Simulation summary

Crystal; Space group; Method; Average distance from the Mo site to its 6 nearest neighbors [Å]
MoNbO₄; Cm, No. 8; PBE+D3(BJ); 2.038